Computed values

monoclinic HfO2(-111) hydroxylated to 2.3 bridged and 2.3 terminal OH groups/nm², surface Hf atom (bonded to 6 O, and to F of the adsorbate; 1.6 Å below the adsorbate-free surface's top heavy atom; one of 2 alike) beside intact adsorbed SiF4, coverage = 0.76/nm2
functional: r2SCAN on r2SCAN+rVV10 geometries
atoms-in-molecules (AIM) charge on Hf in the ground state: 2.69 e
atoms-in-molecules (AIM) charge on Hf with the core vacancy present and its charge counted: 2.85 e